First-principles data

According to PBEsol, LiZrPtIn [F-43m] has a bulk modulus of 134 GPa.

At the PBEsol level, tetragonal MnMg3Se4 [No. 111] shows a bulk modulus of 49 GPa.